* gas-phase ion-pair formation e⁻ + AlEtCl2 → AlCl2⁻ + C2H5⁺ + e⁻: CCSD(T)//ωB97X-D3(BJ) (remark: not checked against measurements) minimum energy thermochemically required for the reaction at 0 K 9.10 eV
* unsupported (001) nanosheet comprising 2 cationic layers of orthorhombic Pca21-HfO2, polar axis c, with 2 H2O taken up on each face per 26 Å² cell, faces named by its polarization as cut: LDA on r2SCAN+rVV10 geometries (remark: the same calculation in r2SCAN+rVV10 missed its lab check; the film left that phase as it relaxed, and what it became depends on the search; rough, as the bare film leaves this phase) total-energy change on adsorption per H2O added to the pristine slab (negative if stabilizing) -1.834 eV
* H-Si(110) surface with each top Si atom singly terminated, etch step (*Si)(*SiH)2SiH + NH3(g) → (*SiH)2SiH(NH2) + *SiH (NH3 breaking the Si-Si back bond), 1.25 nm² cell: HSE06-D3(BJ)//r2SCAN+rVV10 with a ωB97M-V cluster correction (remark: r2SCAN+rVV10 missed its lab check on barriers) energy barrier from the adsorbed reactants to the transition state 1.30 eV, energy of the transition state with respect to the infinitely separated reactants 1.15 eV, reverse barrier 0.99 eV, overall activation energy (maximum energy increase from any state to any subsequent state) 1.30 eV
* Sc-substituted AlN in the layered hexagonal phase, kept flat, with Sc at 25% cation-site occupancy, clamped to the wurtzite phase's (0001) plane at +1% biaxial strain, one quasi-random Al36Sc12N48 cell: HSE06 on r2SCAN+rVV10 geometries (remark: not checked against measurements) anion-aligned VBM shift from the wurtzite film 1.34 eV, conduction-band edge referenced to that of the wurtzite film, with anion-site alignment -0.43 eV
* Al(C2H5)Br adsorbed on Al3Sc(111) exposing both Al and Sc atoms: rev-vdW-DF2 Bader charge on the adsorbate (net) -0.35 e, adsorption-induced work function change at a coverage of one adsorbate per 1.16 nm² 0.00 eV, wavenumber of the stiffest harmonic adsorbate mode 2991 cm^-1
* amorphous Al2O3 with 7.2 OH/nm², reaction O-H* + MoF6 → O-MoF5* + HF at a full inhibitor layer of acetic acid (bound by AcOH + OH* → C2H3O2* + H2O; 5.4 per nm²), less one molecule per cell,, 1.11 nm² cell, gas at 10 Pa: transition-state theory on r2SCAN+rVV10 (remark: not checked against measurements; one patch of a glass that a learned potential made; the reference layer relaxed to a lower form; the slab has a lower form; with estimated vibrations) log10 of net reaction events per site per second at 250 °C, disregarding competing reactions -11.6, log10 of net reaction events per site per second at 400 °C, disregarding competing reactions -9.2, log10 of net reaction events per site per second at 550 °C, disregarding competing reactions -7.7
* amorphous In-Ga-Zn oxide (In:Ga:Zn = 1:3:2), O atom (bonded to 3 Ga and 1 Zn; 3.43 Å from the defect) at an O vacancy holding one H (charge +1; as H on metal; the missing O was bonded to 2 Ga and 1 Zn; nearest metals Ga at 1.7 Å, Zn at 1.9 Å, Ga at 2.1 Å, Ga at 2.9 Å and In at 3.5 Å): r²SCAN (remark: not checked against measurements; a learned potential made the glass; without the cell's charged background, about 0.2 eV higher per unit of positive charge; with the core hole its sign may differ) O 1s binding energy shift in the initial-state approximation, relative to the O mean in the pristine film 0.25 eV, initial-state ΔBE(O 1s) vs. the same atom without the defect 0.06 eV
* CHCCCH adsorbed on Mo(321): detailed balance with unit sticking on optB88-vdW//rev-vdW-DF2 (remark: the same calculation in rev-vdW-DF2 missed its lab check on binding energies) log10 of the desorption rate constant in s⁻¹ at 200 °C -39.1, log10 of the desorption rate constant in s⁻¹ at 300 °C -29.1, log10 of the desorption rate constant in s⁻¹ at 400 °C -22.1
* Zn diffusion along the Σ9 (221)[1-10] STGB in fcc Al: GGA-PBEsol (remark: the same calculation in r2SCAN missed its lab check) Arrhenius activation energy for diffusion along [1-10], including any point-defect formation term 0.64 eV, Arrhenius activation energy for diffusion along [11-4], including any point-defect formation term 0.96 eV, activation energy in the easiest direction minus the bulk value -0.65 eV, ΔQ + E_seg for the direction of lowest activation energy, with ΔQ = Q_gb − Q_bulk -0.79 eV
* amorphous In-Ga-Zn-O (In:Ga:Zn = 1:2:1), O atom (bonded to 3 In; to 4 In without the defect; 3.28 Å from the defect) at an O vacancy holding one H (charge -1; as H on metal; the missing O was bonded to 3 In and 1 Ga; nearest metals Ga at 2.3 Å, In at 2.3 Å, In at 2.4 Å, In at 2.5 Å and Zn at 3.1 Å): LAK on r2SCAN geometries (remark: such values missed their lab check; a learned potential made the glass; it may ionize in a larger cell; metals trap two of the electrons, and in HSE06 such forms are almost never as stable as charge +1; includes a lasting rearrangement of the glass) electric quadrupole coupling constant C_Q of the O-17 nucleus 2.18 MHz
* amorphous In-Ga-Zn-O (In:Ga:Zn = 2:1:3), O atom (bonded to 2 In and 1 Zn; 3.09 Å from the defect) at an O vacancy (charge +2; the missing O was bonded to 2 In and 1 Zn; nearest metals Zn at 2.1 Å, In at 2.2 Å, In at 2.3 Å, In at 3.3 Å and Zn at 3.5 Å): r²SCAN (remark: such values missed their lab check; a learned potential made the glass) electric quadrupole coupling constant C_Q of the O-17 nucleus 5.39 MHz, EFG asymmetry parameter η 0.44
* isolated Nb⁰–Mo⁰ atom pair, lowest electronic state found, spin-unrestricted: scalar-relativistic r2SCAN 2M_S at R = 1.5 Å 1, 2M_S at R = 1.6 Å 1, 2M_S at R = 1.8 Å 1